First-principles data

## SnHgS2 (P-3m1)
rev-vdW-DF2 results
remark: without LO-TO splitting
maximum zone-center phonon frequency (no LO-TO splitting): 321 1/cm

## AgMgCa4 (P4/mmm), neutral antisite magnesium on the calcium sublattice (Mg_Ca) (4-fold site), calculated in a cell of 24 atoms
LDA results
density of states within about 0.4 eV of the Fermi energy: 0.882 states/eV per atom

## SrRhZnIn (R3m), neutral Rh-on-In antisite, 32-atom cell
r²SCAN results
remark: doubtful: the average over energy may be far from the value at the Fermi level itself, and can even change the other way
density of states within about 0.4 eV of the Fermi energy: 0.558 states/eV per atom

## AlIr2W (P4/mmm)
PBEsol results
θ_D^el: 433.1 K

## Ta3B2 (P4/mbm), S substituting for B, 1 in 12
HSE06 results
remark: doubtful: it includes the strain energy of another functional's geometry
energy of substitution: 0.75 eV

## GaAgMg2Ba (I4mm)
MACE-MPA-0 (machine-learned potential) results
enthalpy of formation: -0.29 eV per atom

## Fe3RuY2 (P63/mmc), (10-10) facet, 4.4 Å thick film
HSE06 results
E_vac − E_F: 2.70 eV

## ScPd4As2 (P42/mnm), P substituting for As, 1 in 8
r2SCAN+SOC results
density of states within about 0.4 eV of the Fermi energy: 0.541 states/eV per atom

## LiAg3Br4 (I-42m), neutral Ag vacancy (site 2 of 2), 32-atom cell, from the pure elements
PET-OMAD-S+D3(BJ) (machine-learned potential) results
defect formation energy: 0.26 eV

## Mg2YGa4 (C2/c), (001) surface, 14.4 Å film
HSE06 results
E_vac − E_F: 3.88 eV

## Ti5Si4 (P41212), Ga substituting for Si (site 2 of 2), 1 in 16
PBEsol results
density of states within about 0.4 eV of the Fermi energy: 0.650 states/eV per atom

## AsS2 (P21)
rVV10 results
enthalpy of formation: -0.22 eV per atom

## zinc-blende InSb (F-43m), Sc substituting for In, 1 in 16
r²SCAN results
cell parameter a: 6.557 angstrom
average distance from the dopant site to its 4 nearest neighbors: 2.841 angstrom
ΔV/V (per-atom volumes): 0.000 %

## In4Al4P3As5 (Cm), neutral As-on-Al antisite (next to 1 As and 3 P), 32-atom cell
r2SCAN0 results
computed widest band gap in the vicinity of the Fermi level: 1.395 eV
computed energy of the lowest unoccupied state relative to the highest occupied state: 1.395 eV

## PbIn2ThTe4 (P2/m), indium-site thallium (Tl_In) (site 1 of 2), sublattice concentration 1/8
MACE-MPA-0 (machine-learned potential) results
energy of substitution: -0.36 eV

## Zn2Hg3Te5 (C2), (100) facet, 15.0 Å thick film
r2SCAN+D3(BJ) results
computed band gap: 1.22 eV

## Al2ScLa (P4/mmm), (110) facet, 5.0 Å thick film
PBEsol results
surface formation energy: 1.12 J/m2

## AgScTe2 (P-421m)
evGW0@r2SCAN results
computed widest band gap in the vicinity of the Fermi level: 1.315 eV
computed energy of the lowest unoccupied state relative to the highest occupied state: 1.315 eV

## AlZn2AgSe4 (I-42m), aluminum-site nickel (Ni_Al), sublattice concentration 1/5
HISS results
computed widest band gap in the vicinity of the Fermi level: 1.129 eV
computed energy of the lowest unoccupied state relative to the highest occupied state: 1.129 eV
total magnetic moment per cell: 3 μ_B
largest local magnetic moment (spin contribution): 1.585 μ_B

## Cd5S3Te2 (Imm2)
PBEsol results
G_VRH: 16.07 GPa
VRH Young's modulus: 43.63 GPa
Hill-averaged Poisson ratio: 0.358
longitudinal acoustic velocity (polycrystalline average): 3.663 km s⁻¹
polycrystalline shear wave velocity: 1.725 km s⁻¹

## MgBaAsH (P3m1), arsenic-site selenium (Se_As), sublattice concentration 1/9
PBEsol results
remark: doubtful: it relaxed to a cell whose proportions differ from the given one's by over 8%
energy of substitution: -0.07 eV

## Zn5Ag4 (I4/mmm), (100) facet, 16.5 Å thick film
HSE06 results
computed band gap: 0.00 eV

## GaY3Si3 (Imm2), neutral vacant silicon site (Va_Si) (9-fold site), calculated in a cell of 35 atoms
HSE06 results
density of states within about 0.4 eV of the Fermi energy: 0.422 states/eV per atom

## A15 RhNb3, niobium-site manganese (Mn_Nb), sublattice concentration 1/24
HSE03 results
remark: doubtful
total magnetic moment per cell: 3.966 μ_B